At the r2SCAN level, Al on Sc's site in cubic Sc2O3 (Ia-3) (in its lowest form at each charge) (remark: the supercell may bias an open shell's anisotropy; not checked against measurements) shows a P<sub>min</sub> (q = -1, E<sub>F</sub> at VBM), lowest principal value of the elastic dipole tensor P<sub>ij</sub> (P > 0 for expansion) of -7.8 eV, a middle of the three eigenvalues of the elastic dipole P, charge state q = -1, Fermi level pinned at the VBM, P > 0 for expansion of -6.1 eV and a P<sub>1</sub> in the -1 charge state for E<sub>F</sub> = E<sub>v</sub> (elastic dipole principal values ordered P<sub>1</sub> ≥ P<sub>2</sub> ≥ P<sub>3</sub>, positive for dilatation of the crystal) of -4.9 eV.
At the DD-RSH-CAM level, phosphorus on the hafnium site (PHf) in ordered Hf<sub>0.5</sub>Zr<sub>0.5</sub>O<sub>2</sub> (Cmmm) shows a r<sub>min</sub>(P–O), charge state q = +1 of 1.54 angstrom, an off-centre displacement of the P atom at charge +1 of 0.70 angstrom, a r<sub>min</sub>(P–O), charge state q = -1 of 1.64 angstrom and an off-centre displacement of the P atom at charge -1 of 0.59 angstrom.
At the r2SCAN on r2SCAN+rVV10 geometries level, a C atom (in a molecule with no bond to the surface; bonded to H, 2 C and Ru; one of 8 alike) of intact adsorbed Ru(EtCp)2 on amorphous InGaZnO4 with 6.9 OH per nm² (coverage 0.86 per nm²) (remark: one small patch, and a learned potential made the glass; the surface is metastable, as it has a lower form) shows a Bader atomic charge q(C) in the electronic ground state of -0.26 e, a Q<sub>Bader</sub> of C (final state, incl. core-hole charge) of -1.25 e, a Bader electrons gained by the adsorbate upon core-hole creation (overestimates the charge transfer) of 0.09 and a spread of initial-state C 1s binding-energy shifts over like sites (maximum minus minimum) of 0.33 eV.
According to PBEsol on HSE06 geometries, Mg on Ga's site in beta-Ga2O3 (C2/m) (charge 0, spin 1/2, on the Ga site with 6 O at a mean 2.00 Å, about C1 symmetry, nucleus: Mg with 6 O at 1.98 to 2.15 Å, part of the defect, 2.15 Å from the atom with the most spin) (remark: the isotropic part lacks core polarization) has a ²⁵Mg isotropic hyperfine coupling constant of 1.80 MHz and an anisotropic ²⁵Mg hyperfine coupling constant b (A∥ = a + 2b) of -0.13 MHz.
At the r2SCAN molecular dynamics level, one impact of a neutral 25 eV Ar atom on initially bare Si(100), with buckled dimers (p(2×2)), after adding 10.2 Cl per nm² (incident along the normal, on a line that passes 1.95 Å from Cl 1.1 Å below the top and 1.75 Å from Si 4.3 Å below the top, slab at 0 K, depths below the host's highest atom, negative above it) (remark: one trajectory, not a mean) shows a projectile depth in the 39.2 fs snapshot of 1.80 angstrom, a projectile depth in the 46.1 fs snapshot of 2.41 angstrom, a projectile depth in the 68.2 fs snapshot of 3.99 angstrom, a projectile depth in the 76.8 fs snapshot of 4.28 angstrom, a projectile depth in the 233.4 fs snapshot of 3.83 angstrom and a projectile depth in the 380.4 fs snapshot of 1.52 angstrom.
According to HSE06, a nitrogen vacancy defect (VN) in beta-Si<sub>3</sub>N<sub>4</sub> (P6<sub>3</sub>/m) (charge 0, spin 1/2, on the N site with 3 Si at a mean 1.73 Å, about Cs symmetry, nucleus: N with 3 Si at 1.73 to 1.76 Å, 4.25 Å from the atom with the most spin, mean of 2 alike) has a ¹⁴N A-tensor eigenvalue of smallest magnitude of 6.18 MHz, a ¹⁴N principal hyperfine coupling constant (middle by magnitude) of 6.21 MHz, a ¹⁴N HFC tensor principal value of greatest magnitude of 9.23 MHz and a core-polarization contribution to the ¹⁴N isotropic hyperfine coupling constant of -0.79 MHz.
At the transition-state theory on r2SCAN+rVV10 level, the reaction [C4H9O3P]H* + MoCl5 → [C4H9O3P]MoCl4* + HCl at a full inhibitor layer of butylphosphonic acid (bound by BuPO3H2 → PC4H10O3* + ½ H2; 5.6 per nm²) on clean TiN(100) (1.78 nm² cell, gas at 10 Pa) (remark: not checked against measurements; from a constrained structure, not a true saddle; the adsorbed precursor is ionized, so this holds only at about one per cell; with estimated vibrations) shows a log10(A / s⁻¹) for the reaction from the adsorbed state at 400 °C of 10.8 and a decadic logarithm of the rate coefficient in s⁻¹ for reaction out of the adsorbed state at 400 °C of -34.8.
At the non-spin-polarized r2SCAN+rVV10//rev-vdW-DF2 level, the reaction Ti(CH3)Cl3* → Ti(CH2)Cl3* + H* on γ-TiAl(110) (remark: the same calculation in rev-vdW-DF2 missed its lab check; these minima needn't be the lowest) shows a forward reaction barrier relative to the local minimum directly before the TS of 1.469 eV and a reverse activation energy relative to the adjacent product-side local minimum of 0.830 eV.
According to r2SCAN+rVV10, wurtzite GaN with 18.8% Be on the cation sublattice compensated by V_N on 6.25% of N sites (stress-free, one quasi-random Ga39Be9N45 cell, uniform polarization reversal through the layered hexagonal structure) has a volume per cation site at the transition state of 21.10 Å³, a lattice parameter ratio c/a of the transition-state structure of 1.390 and a calculated VBM–CBM gap (at the transition state) of 1.4 eV.
At the PBEsol on r2SCAN geometries level, Cu on N's site in Ta4N3 (I4/mmm) (an ordered alloy, the lowest of the inequivalent sites) (remark: not checked against measurements) shows a dissolution energy of Cu with bulk Cu and N<sub>2</sub> as reference states of 5.90 eV.
According to r2SCAN+rVV10//rev-vdW-DF2, the reaction Al(CH2CHCH2)* → Al* + CH2CHCH2* on Al/Rh-terminated RhAl(110) (remark: the same calculation in rev-vdW-DF2 missed its lab check) has an activation energy (E<sub>a</sub>) relative to the adsorbed reactant state of 0.66 eV.
At the HSE06 on r2SCAN geometries level, a Ga atom (bonded to 4 O; 2.52 Å from the defect) at interstitial H (charge -1; as a hydroxyl; nearest metals Ga at 2.5 Å, Ga at 2.5 Å, Ga at 2.7 Å, Ga at 3.0 Å and Ga at 3.1 Å) in amorphous In-Ga oxide (In:Ga = 1:5) (remark: such values missed their lab check; a learned potential made the glass; metals trap two of the electrons, and in HSE06 such forms are almost never as stable as charge +1; includes a lasting rearrangement of the glass) shows a C_Q(⁷¹Ga) of -13.6 MHz.
According to r2SCAN ΔSCF on r2SCAN+rVV10 geometries, a surface Ru atom (bonded to 9 Ru, and to N and Hf of the adsorbate; 0.2 Å above the adsorbate-free surface's top heavy atom; one of 2 alike) beside intact adsorbed Hf(NEtMe)4 on clean Ru(0001) (coverage 0.63 per nm²) (remark: its lab check passed, but had no case like this) has a Ru 3d5/2 binding energy (referenced to the Fermi level, calibrated to one measured line) of 279.71 eV, a ΔE<sub>B</sub>(Ru 3d5/2) relative to the substrate line of -0.28 eV, an initial-state component of the Ru 3d5/2 binding energy shift with respect to the substrate line of -0.30 eV and a Ru 3d5/2 core-level shift from the substrate line (final-state part only) of 0.02 eV.
According to PBEsol on r2SCAN geometries, an Cu atom dissolved interstitially in amorphous InGaZnO<sub>4</sub> (mean over cells' lowest sites) (remark: not checked against measurements; a learned potential made the glass) has a (2+/1+) level relative to the valence band maximum of 0.62 eV.
According to LAK, Ni<sub>3</sub>Te<sub>2</sub> (P2<sub>1</sub>/m) (r2SCAN structure, axes b < a < c) has a Fermi velocity averaged over the Fermi surface of 3.35 ×10⁵ m/s.
According to rev-vdW-DF2//r2SCAN+rVV10, the reaction Li* + NH3(g) → Li(NH3)* at a top Li atom (originally bonded to 5 F) on (100) LiF surface (1.18 nm² cell) (remark: not checked against measurements) has a reaction energy of the ligand's uptake of -0.32 eV.
According to r2SCAN, missing O atom near the interface of a SiO<sub>2</sub> film on Si(110) (2.6 Å into the amorphous SiO2 from interface 2, at a site bonded to 2 Si, Fermi level at the VBM of Si, against O2 molecules) (remark: one site in one model; not checked against measurements) has a formation energy (q = 0) of 5.23 eV.
At the r2SCAN+rVV10 level, Zr(NEtMe)4 adsorbed on bare W(110) (coverage 0.67 per nm², intact) (remark: this method missed its lab check) shows an adsorption energy, negative when adsorption is favourable of -4.00 eV.
According to HSE06 on r2SCAN geometries, an O atom (neighbours Zn at 2.11 Å (which has 4 O), In at 2.12 Å (5 O), Zn at 2.20 Å (5 O), In at 2.32 Å (5 O); 2.54 Å from the defect) at an O vacancy (charge +2; the missing O was bonded to 3 In; nearest metals In at 2.3 Å, In at 2.6 Å, In at 2.6 Å, Zn at 2.9 Å and In at 2.9 Å) in amorphous In-Ga-Zn-O (In:Ga:Zn = 5:1:3) (remark: such values missed their lab check; a learned potential made the glass) has a C_Q(¹⁷O) of -1.94 MHz and a η<sub>Q</sub> of 0.14.
According to r2SCAN+rVV10 on rev-vdW-DF2 geometries, an ordered monolayer of the carboxylic acid C12H24O2 (R-COOH → RCOO* + H*, R = undecyl, H* on a surface anion) on clean α-Al<sub>2</sub>O<sub>3</sub>(0001) surface (3.41 molecules per nm², 2 per cell) (remark: not checked against measurements) has a per-molecule reaction energy ΔE<sub>r</sub> (from the uncoated surface and gaseous reactant, ΔE<sub>r</sub> < 0 favorable) of -3.21 eV.
At the r2SCAN+rVV10 level, the reaction O-H* + Hf(OtBu)4 → O-Hf(OtBu)3* + tBuOH (Hf(OtBu)4 = tetrakis(tert-butoxo)hafnium) at a full inhibitor layer of butylphosphonic acid (bound by BuPO3H2 + OH* → PC4H10O3* + H2O; 3.3 per nm²), less one molecule per cell, on a-HfO<sub>2</sub> (6.7 OH/nm²) (1.19 nm² cell) (remark: not checked against measurements; a surface atom is drawn up, over an unknown barrier; an unconfirmed saddle; crowded by its periodic images; one patch of a glass that a learned potential made) shows a transition-state energy relative to the adsorbed state of 0.99 eV.
At the HSE06 + transition-state theory with a kT/h prefactor level, a silicon dangling bond back-bonded to three carbon atoms near the interface of SiO<sub>2</sub> on the polar basal faces of 4H-SiC (model #3) (0.6 Å into the 4H-SiC from interface 1, the Si face, (0001), of 4H-SiC against SiO2, total charge +1, reaction: Si-H + H on an anion → bare Si + H2) (remark: one path at one site in one model; the reactants have a lower arrangement; this method missed its lab check) shows a log10 of the ZPE-corrected forward rate constant in s⁻¹ at 125 °C of 4.9 and a log10 of the ZPE-corrected forward rate constant in s⁻¹ at 400 °C of 8.4.
At the optB88-vdW//PBE0-D3(BJ) level, the gas-phase reaction Hacac → CH3CCC(CH3)O + H2O (Hacac: acetylacetone (enol)) (remark: the same calculation in ωB97M-V missed its lab check on main-group barriers) shows an Eyring activation enthalpy at 298 K (single step) of 356.4 kJ/mol.
According to r2SCAN+rVV10//rev-vdW-DF2, loss of one Cl atom from adsorbed MoOCl<sub>3</sub> to the surface, forming MoOCl<sub>2</sub>* and Cl*, on Si-terminated MoSi<sub>2</sub>(112) in the tetragonal phase (remark: this method puts whole depositions too far uphill) has a reaction energy at infinite separation of the adsorbed species of -1.12 eV.
According to HSE06, an O vacancy near the interface of SiO2 on Si3N4 (1.5 Å into the amorphous SiO2 from interface 1, at a site bonded to 2 Si) (remark: one site in one model; a metastable level; the carrier is trapped on other atoms nearby; not converged with the cell's size; this method missed its lab check; includes rebonding) has a vertical trap level E<sub>T</sub> − E<sub>V</sub>(a-Si<sub>3</sub>N<sub>4</sub>) for charge +2 → +1 of 4.19 eV, a structural relaxation energy after vertical charging, q = +2 to q = +1 of 3.12 eV and a mass-weighted structural difference between the equilibrium geometries in charge states +2 and +1 of 7.1 amu^½ Å.
According to HSE06, iron in an interstitial position (Fe<sub>i</sub>) in alpha-quartz SiO<sub>2</sub> (P3<sub>2</sub>21) (in the lowest form on its migration path) (remark: the supercell may bias an open shell's anisotropy; not checked against measurements) has a P<sub>min</sub> (q = +1, E<sub>F</sub> at VBM), lowest principal value of the elastic dipole tensor P<sub>ij</sub> (P > 0 for expansion) of 0.7 eV, a middle of the three eigenvalues of the elastic dipole P, charge state q = +1, Fermi level pinned at the VBM, P > 0 for expansion of 1.2 eV and a P<sub>1</sub> in the +1 charge state for E<sub>F</sub> = E<sub>v</sub> (elastic dipole principal values ordered P<sub>1</sub> ≥ P<sub>2</sub> ≥ P<sub>3</sub>, positive for dilatation of the crystal) of 5.3 eV.
At the rev-vdW-DF2 level, the reaction CH2CC(O)CHCCC* + O* → CHCC(O)CHCCC* + OH* on Ir(211) (remark: not checked against measurements) shows a reaction energy at infinite separation of the adsorbed species of 0.07 eV.
According to PBE0-D3(BJ), gaseous Zn(NH2)2 has a d(Zn-N), centre to ligand of 1.798 angstrom, a central Zn atomic charge from intrinsic atomic orbitals of 1.34 e and a QTAIM charge on the central Zn of 1.06 e.
At the B3LYP-D4/C-PCM with no outer waters level, [CrO<sub>2</sub>(O<sub>2</sub>)(OH)]⁻(aq) (roughly trigonal bipyramidal, singlet, ligand bound by 2 O; ligand, in any protonation state: peroxide) shows a minimum bond distance r(Cr–O_lig) of 1.824 angstrom, a longest bond length from Cr to the ligand's O of 1.857 Å, a length of the terminal Cr–oxo bond of 1.587 angstrom and a chromium–hydroxide bond length of 1.831 angstrom.
At the r2SCAN level, a silicon–nitrogen defect pair (SiGe–NGe) in Ge (at the measured lattice, charge 0, Cs symmetry, local vibrational mode: the 4th highest of 5) shows a KE(defect Si)/KE(mode) of 0.71, a higher of the kinetic energy distribution (KED) fractions for the 2 germanium atoms 2.50 Å from the defect's silicon of 0.08, a mode KE fraction on one Ge at 2.50 Å from defect Si (lower of 2 values) of 0.07, a KE(defect N)/KE(mode) of 0.07, a kinetic energy distribution (KED) fraction for one germanium atom 2.00 Å from the defect's nitrogen of 0.02 and an angle between ⟨110⟩ and the displacement of the defect Si atom of 3 °.
At the rev-vdW-DF2 level, the reaction MoH2Cp2* → MoH2(Cp)* + (Cp)* on Mo(110) precovered with 11.4 O per nm² (1.75 nm² cell) (remark: this method missed its lab check on clean surfaces' barriers; the layer has a lower arrangement that the search missed; the barrier may be far too high, as the path may not begin at the reactant's lowest pose) shows an activation energy (E<sub>a</sub>) relative to the adsorbed reactant state of 1.90 eV and a transition-state energy relative to the gas-phase reactant of -0.09 eV.
According to r2SCAN-D4//ωB97X-D3(BJ), neutral loss of C<sub>2</sub>H<sub>4</sub> on electron ionization of gaseous YCl<sub>3</sub>(C<sub>2</sub>H<sub>4</sub>) (products: YCl<sub>3</sub>⁺ + C<sub>2</sub>H<sub>4</sub> + 2 e⁻) (remark: not checked against measurements) has an E<sub>th</sub> (thermochemical, 0 K) of 11.13 eV.